formula & space group & theory & calculated lowest direct bandgap [eV] \\
\hline
HgI & I4/mmm, No. 139 & evGW0@r2SCAN & 3.327 \\